We ran HSEsol on Ga substituting for Pb in PbB2ZrO6 (space group R-3) (1 in 7) and found that its calculated maximum gap around the Fermi energy is 2.500 eV, its calculated gap between the highest occupied and lowest unoccupied levels is 1.410 eV, its total spin moment per cell is 1 μ_B and its largest on-site spin moment is 0.428 μ_B. When S on the N site (site 4 of 6) in AlB2N3 (space group Pm, No. 6) (1 out of 36) is calculated with HSE06 hybrid DFT, the calculated maximum gap around the Fermi energy is 3.545 eV and the calculated gap between the highest occupied and lowest unoccupied levels is 0.000 eV. When Cd on the Y site (site 2 of 2) in calcium yttrium zirconium oxide (CaY2ZrO6) (space group R3, No. 146) (1 out of 8) is calculated with RS-DDH, the calculated maximum gap around the Fermi energy is 5.383 eV, the calculated gap between the highest occupied and lowest unoccupied levels is 0.000 eV, the total spin moment per cell is 1 μ_B and the largest on-site spin moment is 0.246 μ_B. In experiments on undoped BP (adamantine, F-43m), the band gap is 2.0 eV (300 K). When Pt on the B site in zinc-blende BP (1 out of 27) is calculated with HSE06 hybrid DFT (remark: doubtful), the calculated maximum gap around the Fermi energy is 0.440 eV, the total spin moment per cell is 0.250 μ_B and the largest on-site spin moment is 0.068 μ_B. When Se on the O site in antiperovskite Ca3SnO (1 out of 7) is calculated with HSE12, the calculated maximum gap around the Fermi energy is 0.521 eV and the calculated gap between the highest occupied and lowest unoccupied levels is 0.521 eV. We ran HSE06 hybrid DFT on a neutral Cu interstitial in Na2LiIrCl6 (space group R3) (40-atom cell) and found that its calculated maximum gap around the Fermi energy is 2.568 eV, its total spin moment per cell is 1 μ_B and its largest on-site spin moment is 0.224 μ_B. We ran HSE06 hybrid DFT on a neutral Mg vacancy in ordered Rb0.5K0.5MgBi (space group P4mm, No. 99) (supercell of 24 atoms) (remark: doubtful: the moment doesn't fit the electron count, so bands are partly filled on this k-mesh) and found that its calculated maximum gap around the Fermi energy is 0.360 eV, its calculated gap between the highest occupied and lowest unoccupied levels is 0.000 eV, its total spin moment per cell is 1 μ_B and its largest on-site spin moment is 0.206 μ_B. In the lab, undoped HgSe (F-43m) shows a band gap of 0.0 eV (zero-gap material). When Cl on the Se site in cinnabar-type HgSe (1 out of 12) is calculated with vdW-DF, the calculated maximum gap around the Fermi energy is 0.487 eV and the calculated gap between the highest occupied and lowest unoccupied levels is 0.000 eV.